Calculated properties

Within transition-state theory on HSE06-D3(BJ)//r2SCAN+rVV10, the reaction O-[C10H23Si]* + HfCp(NMe2)3 → O-Hf(C5H5)(NMe2)2* + [C10H23Si]NMe2 (HfCp(NMe2)3 = (cyclopentadienyl)tris(dimethylamido)hafnium) at a full inhibitor layer of (dimethylamino)dimethyl(octyl)silane (bound by SiMe2(nOct)(NMe2) + H* → SiC10H23* + C2H7N; 2.8 per nm²) on amorphous SiO<sub>2</sub> with 4.1×10¹⁴ OH/cm² (1.45 nm² cell, gas at 10 Pa) (remark: not checked against measurements; a higher saddle may lie on the way; a spectator ligand has slipped on or left its metal; an unconfirmed saddle; one patch of a glass that a learned potential made; the separated products may be too high; the slab has a lower form; with estimated vibrations) is found to have a log10 of the net rate per site in s⁻¹, ignoring competing reactions (150 °C) of -40.6, a log10 of the net rate per site in s⁻¹, ignoring competing reactions (250 °C) of -33.8 and a log10 of the net rate per site in s⁻¹, ignoring competing reactions (350 °C) of -29.2.
Within RPBE//r2SCAN+rVV10, tricarbonyl(1,3-cyclohexadiene)ruthenium adsorbed on bare cubic TaN(100), distorted (1.54 nm² cell) (remark: not checked against measurements; a structure isn't fully relaxed; its electronic state is in doubt; the ideal slab's distortion is peculiar to this cell) is found to have a molecular adsorption energy (negative if bound) of -0.41 eV.
Within transition-state theory on optB88-vdW//r2SCAN+rVV10, the reaction [C4H6O2]H* + RuO4 → [C4H6O2]ORuO2(OH)* at a full inhibitor layer of butanoic acid (bound by nPrCOOH → C4H7O2* + ½ H2; 5.6 per nm²) on bare TiN(100) surface (1.78 nm² cell, gas at 10 Pa) (remark: not checked against measurements; an unconfirmed saddle; each molecule is taken to wait as the bound ion; with estimated vibrations) is found to have a log10 of the reverse rate constant in s⁻¹ (250 °C) of 0.8.
Within r2SCAN+rVV10, the reaction CoCp(CO)2 → C7H4CoO2* + H* (by C-H scission; CoCp(CO)2 = dicarbonyl(cyclopentadienyl)cobalt) on bare Mo(110) surface (1.12 nm² cell) (remark: this method missed its lab check on barriers; a structure isn't fully relaxed; the adsorbed molecule has a nearly broken bond) is found to have an activation barrier (from the adsorbed state) of 0.77 eV.
Within transition-state theory on rev-vdW-DF2//r2SCAN+rVV10, tris(acetylacetonato)iridium adsorbed on amorphous Si<sub>3</sub>N<sub>4</sub> with 4.3 NH<sub>2</sub> and 4.3 NH per 100 Å² of surface (2.33 nm² cell, gas at 10 Pa) (remark: not checked against measurements; one patch of a glass that a learned potential made; the slab has a lower form) is found to have a log10 of the equilibrium fractional coverage by the intact molecule, ignoring reactions (250 °C) of -7.7.
Tricarbonyl(1,3-cyclohexadiene)ruthenium adsorbed on a full inhibitor layer of 3-hexyne (bound by hexyne → C6H9* + ½ H2; 2.7 per nm²), less one molecule per cell, on bare Cu(111) surface (1.48 nm² cell) was studied in optB88-vdW//r2SCAN+rVV10 (remark: not checked against measurements; the inhibitors move aside, over an unknown barrier), where its molecular adsorption energy (negative if bound) equals -0.99 eV.
The initial uptake of (1,3-cyclohexadiene)(methylcyclopentadienyl)iridium with no inhibitor on bare Cu(111) versus methylated amorphous SiO<sub>2</sub> (a model of SiOCH), with 2.8 Si-CH<sub>3</sub> and 1.4 OH per nm² (precursor at 10 Pa) was studied in transition-state theory on rev-vdW-DF2//r2SCAN+rVV10 (no better than guessing on published processes) (remark: this method missed its lab check on sticking probabilities; first steps on ideal surfaces, not a film's selectivity; one patch of a glass that a learned potential made; the slab may have a lower form; this approach missed its lab check on selectivity), where its log10 of the uptake rate on Cu(111) over that on SiOCH (150 °C) equals 7.4, its log10 of the uptake rate on Cu(111) over that on SiOCH (250 °C) equals 4.4 and its log10 of the uptake rate on Cu(111) over that on SiOCH (350 °C) equals 3.5.
Within rev-vdW-DF2//r2SCAN+rVV10, the reaction [C8H17S]* + MoCl5 → Cl* + [C8H17S]MoCl4 at a full inhibitor layer of 1-octanethiol (bound by OctSH → C8H17S* + ½ H2; 6.1 per nm²) on bare W(110) surface (1.48 nm² cell) (remark: not checked against measurements; a higher saddle may lie on the way; the top may be a constrained point on the way into the layer) is found to have a transition-state energy (relative to the separated reactants) of 2.45 eV.
The reaction [C6H6N]* + MoCl5 → Cl* + [C6H6N]MoCl4 at a full inhibitor layer of aniline (bound by aniline + OH* → C6H6N* + H2O; 4.6 per nm²) on m-HfO<sub>2</sub>(-111) with surface hydroxyls present as bridging OH (2.3 nm⁻²) and terminal OH (2.3 nm⁻²) (1.31 nm² cell) was studied in HSE06-D3(BJ)//r2SCAN+rVV10 (remark: not checked against measurements; a higher saddle may lie on the way; an unconfirmed saddle), where its transition-state energy (relative to the separated reactants) equals 1.92 eV and its activation barrier (from the adsorbed state) equals 2.58 eV.
Within r2SCAN+rVV10, MoCl5 adsorbed on a full inhibitor layer of bis(dimethylamino)dimethylsilane (bound by SiMe2(NMe2)2 + H* → SiC4H12N* + C2H7N; 2.0 per nm²) on native oxide of molybdenum, modeled as amorphous MoO<sub>3</sub> with 4.1 OH per nm² (1.46 nm² cell) (remark: not checked against measurements; a structure isn't fully relaxed; one patch of a glass that a learned potential made) is found to have a molecular adsorption energy (negative if bound) of -0.86 eV.
An inhibitor layer of benzenethiol (bound by PhSH → C6H5S* + ½ H2) on bare Ru(0001) surface (1.57 nm² cell, 0.6 molecules per nm²) was studied in r2SCAN+rVV10, where its mean length of the S-Ru bonds to the surface equals 2.52 Å, its mean length of the C-Ru bonds to the surface equals 2.29 Å, its mean Bader charge of a molecule's largest adsorbed fragment equals -0.70 e and its change in the cell's dipole moment from the uninhibited surface (positive if its positive end points outward) equals 0.50 e Å.
Within rev-vdW-DF2//r2SCAN+rVV10, the reaction HfCp(NMe2)3 → C11H22HfN3* + H* (by C-H scission; HfCp(NMe2)3 = (cyclopentadienyl)tris(dimethylamido)hafnium) on bare WC(0001), ending in W (0.88 nm² cell) (remark: r2SCAN+rVV10 missed its lab check on barriers; crowded by its periodic images) is found to have an activation barrier (from the adsorbed state) of 0.51 eV and a transition-state energy (relative to the separated reactants) of -2.65 eV.
The reaction [C8H17O3P]H* + MoO2Cl2 → [C8H17O3P]MoO2Cl* + HCl at a full inhibitor layer of octylphosphonic acid (bound by OctPO3H2 → OctPO3H2*; 4.5 per nm²), less one molecule per cell, on amorphous Al2O3 with 7.2 OH per nm² (1.11 nm² cell, gas at 10 Pa) was studied in transition-state theory on ωB97M-V//r2SCAN+rVV10 (remark: not checked against measurements; a chelated product may be lower; from a constrained structure, not a true saddle; one patch of a glass that a learned potential made; the products lie above the transition state; the reference layer relaxed to a lower form; the slab has a lower form; with estimated vibrations), where its log10 of the net rate per site in s⁻¹, ignoring competing reactions (250 °C) equals 2.8, its log10 of the net rate per site in s⁻¹, ignoring competing reactions (400 °C) equals 2.5 and its log10 of the net rate per site in s⁻¹, ignoring competing reactions (550 °C) equals 2.2.
Within transition-state theory on HSE06-D3(BJ)//r2SCAN+rVV10, RuO4 adsorbed on (0001)-oriented hexagonal La<sub>2</sub>O<sub>3</sub> with a hydroxyl-terminated surface carrying 10.0 OH sites per nm² (1.20 nm² cell, gas at 10 Pa) (remark: not checked against measurements; an electron probably moves on adsorption; its electronic state is in doubt; the slab has a lower form; the surface has many forms, and lower ones may exist) is found to have a log10 of the equilibrium fractional coverage by the intact molecule, ignoring reactions (250 °C) of -3.8.
Within r2SCAN+rVV10, bare β-Mo2N(001) (1.44 nm² cell) (remark: r2SCAN+rVV10's magnetism here may be an artefact; the slab has a lower form) is found to have a work function of 3.79 eV.
Within HSE06-D3(BJ)//r2SCAN+rVV10, the reaction [C6H5N]H* + Hf(NMe2)4 → [C6H5N]Hf(NMe2)3* + HNMe2 (Hf(NMe2)4 = tetrakis(dimethylamido)hafnium) at a full inhibitor layer of aniline (bound by aniline + OH* → C6H6N* + H2O; 4.9 per nm²) on OH-terminated wurtzite ZnO(0001) with a bridging hydroxyl density of 5.6 nm⁻² (1.44 nm² cell) (remark: not checked against measurements; from a constrained structure, not a true saddle; the polar slab has an unscreened field) is found to have a transition-state energy (relative to the separated reactants) of 7.03 eV and an activation barrier (from the adsorbed state) of 7.74 eV.
MoO2Cl2 adsorbed on bare Rh(111) surface (0.99 nm² cell) was studied in transition-state theory on rev-vdW-DF2//r2SCAN+rVV10 (remark: this method missed its lab check on desorption; its electronic state is in doubt; r2SCAN+rVV10's magnetism here may be an artefact), where its Arrhenius activation energy of molecular desorption (250 °C) equals 1.71 eV, its log10 of the rate constant of molecular desorption in s⁻¹ (150 °C) equals -3.1, its log10 of the rate constant of molecular desorption in s⁻¹ (250 °C) equals 0.8, its log10 of the rate constant of molecular desorption in s⁻¹ (350 °C) equals 3.4 and its log10 of the rate constant of molecular desorption in s⁻¹ (450 °C) equals 5.3.
The reaction N-H* + MoOCl4 → N-MoOCl3* + HCl on silicon (100)-(2×1) surface in which every dimer carries one NH<sub>2</sub> group and one hydrogen atom (NH<sub>2</sub> always on the same side of the row) (1.18 nm² cell, gas at 10 Pa) was studied in transition-state theory on HSE06-D3(BJ)//r2SCAN+rVV10 (remark: r2SCAN+rVV10 missed its lab check on sticking probabilities; the adsorbed by-product has given its proton to another atom; the path was followed in a higher electronic state), where its log10 of the reverse rate constant in s⁻¹ (250 °C) equals 3.2.
Within transition-state theory on rev-vdW-DF2//r2SCAN+rVV10, the reaction Si-H* + Hf(MeCp)2Me(OMe) → Si-OMe* + HfH(MeCp)2Me (Hf(MeCp)2Me(OMe) = methoxo(methyl)bis(methylcyclopentadienyl)hafnium) on fully H-covered 4H-SiC(0001) with one adatom on each top Si site (0.98 nm² cell, gas at 10 Pa) (remark: this method missed its lab check on sticking probabilities; a lower path may exist; on the hexagonally stacked one of this polytype's two terraces; with estimated vibrations) is found to have a log10 of the net rate per site in s⁻¹, ignoring competing reactions (150 °C) of -30.3, a log10 of the net rate per site in s⁻¹, ignoring competing reactions (250 °C) of -25.5, a log10 of the net rate per site in s⁻¹, ignoring competing reactions (350 °C) of -22.3 and a log10 of the net rate per site in s⁻¹, ignoring competing reactions (450 °C) of -19.9.
Within transition-state theory on optB88-vdW//r2SCAN+rVV10 (no better than guessing on published processes), the initial uptake of tris(acetylacetonato)ruthenium with no inhibitor on Ru(0001) (bare) vs. AlN(0001) (top Al sites: 3/4 NH<sub>2</sub>, 1/4 NH<sub>3</sub>) (precursor at 10 Pa) (remark: r2SCAN+rVV10 missed its lab check on sticking probabilities; first steps on ideal surfaces, not a film's selectivity; this approach missed its lab check on selectivity; uptake on AlN may be too high; uptake on Ru(0001) may be too high) is found to have a log10 of the uptake rate on Ru(0001) over that on AlN (150 °C) of 9.2, a log10 of the uptake rate on Ru(0001) over that on AlN (250 °C) of 9.1 and a log10 of the uptake rate on Ru(0001) over that on AlN (350 °C) of 9.0.
Within transition-state theory on optB88-vdW//r2SCAN+rVV10 (no better than guessing on published processes), the initial uptake of tris(acetylacetonato)ruthenium with no inhibitor on disordered RuO2 layer on Ru(0001), with 3.8 OH per nm² (a model of ruthenium's native oxide) versus amorphous Si3N4 with 4.3 NH2 and 4.3 NH per nm² (precursor at 10 Pa) (remark: r2SCAN+rVV10 missed its lab check on sticking probabilities; first steps on ideal surfaces, not a film's selectivity; one patch of a glass that a learned potential made; the slab has a lower form; this approach missed its lab check on selectivity; uptake on oxidised Ru may be too low) is found to have a log10 of the uptake rate on oxidised Ru over that on Si3N4 (250 °C) of 7.3 and a log10 of the uptake rate on oxidised Ru over that on Si3N4 (350 °C) of 6.0.
The reaction [C2H5O]* + MoCl5 → Cl* + [C2H5O]MoCl4 at a full inhibitor layer of ethanol (bound by EtOH + OH* → C2H5O* + H2O; 4.5 per nm²) on hydroxylated m-ZrO<sub>2</sub>(-111) slab carrying 4.5 bridging OH per nm² (1.33 nm² cell, gas at 10 Pa) was studied in transition-state theory on r2SCAN+rVV10 (remark: not checked against measurements; from a constrained structure, not a true saddle; in the adsorbed product the ligand only bridges to the surface; the top may be a constrained point on the way into the layer; with estimated vibrations), where its log10 of the net rate per site in s⁻¹, ignoring competing reactions (250 °C) equals 3.3, its log10 of the net rate per site in s⁻¹, ignoring competing reactions (400 °C) equals 2.4 and its log10 of the net rate per site in s⁻¹, ignoring competing reactions (550 °C) equals 1.9.